First-principles data

According to harmonic transition-state theory on optB88-vdW//rev-vdW-DF2, the Mo(C2H5)F4 + H → MoF4 + C2H6 reaction with all species adsorbed on Mo(110) (remark: the same calculation in rev-vdW-DF2 missed its lab check on barriers) has a log10 of the forward rate constant in s⁻¹ (200 °C, per site at unit coverages) of 1.5, a log10 of the forward rate constant in s⁻¹ (300 °C, per site at unit coverages) of 3.5, a log10 of the forward rate constant in s⁻¹ (400 °C, per site at unit coverages) of 5.0 and a log10 of the backward rate constant in s⁻¹ (300 °C, per site at unit coverages) of 1.3.

At the harmonic transition-state theory on r2SCAN+rVV10//rev-vdW-DF2 level, the reaction Al(CH3)3F* + RhF5* → Al(CH3)2F* + Rh(CH3)F5* on Rh(111) (remark: the same calculation in rev-vdW-DF2 missed its lab check on barriers; a bond is so stretched that an adsorbate may be little more than its pieces; a pose with a barely broken bond is lower; only an estimate, as no saddle converged; the slab's lower magnetic state isn't used; further bonds break past the saddle) shows a log10 of the forward rate constant in s⁻¹ (200 °C, per site at unit coverages) of 8.1, a log10 of the forward rate constant in s⁻¹ (300 °C, per site at unit coverages) of 8.8 and a log10 of the forward rate constant in s⁻¹ (400 °C, per site at unit coverages) of 9.3.